PBE run on (010) VTa₂C₃ surface (Immm), 4.4 Å slab finished: work function φ = 3.64 eV
PBE+D3(BJ) run on SnGeC₂, neutral C vacancy (next to 2 Ge and 1 Sn) in a sheet, vs. pure elements, 32 atoms/cell (remark: doubtful: it includes the strain energy of another functional's geometry) finished: formation enthalpy = 0.04 eV